Calculations on interstitial H near the monoclinic ZrO2(001)/amorphous SiO2 interface (depth of 1.5 Å in amorphous SiO2 from interface 1, 1 O neighbor(s) in charge state +1, 1 Si neighbor(s) in charge state -1) with HSE06 (remark: one site in one model; one charge is only metastable; includes a wider rearrangement of the stack; the H stays a proton, with its electrons on the stack's own atoms; not converged with the cell's size; its depth differs with its charge; this method missed its lab check; includes rebonding) yield an ε_vert(0→+1) − E_VBM(monoclinic ZrO2) of 3.70 eV, a lattice relaxation energy following the vertical 0 → +1 transition of 1.65 eV and a ΔQ (+1/0) of 25.6 amu^½ Å.